Calculated properties

Ba3B2Ti3O12 in P-62m, -0.8% biaxial strain in the (0001) plane by optB88-vdW -> computed E$_{g}$ 2.21 eV
LaRhSn$_{3}$ in No. 107 by GGA-PBEsol -> DOS near E$_{F}$ (about ±0.2 eV) 0.369 states/eV per atom, Voigt–Reuss–Hill shear modulus 28.89 GPa, VRH Young's modulus 77.90 GPa, C11 137.7 GPa, C12 53.62 GPa, C13 63.94 GPa
ordered Hf$_{0.5}$Ti$_{0.5}$Cu$_{2}$Al in No. 187 by BLYP -> DOS near E$_{F}$ (about ±0.2 eV) 0.399 states/eV per atom
MgY$_{2}$ in No. 123 by HSE06 -> atomic volume 30.0 Å³/atom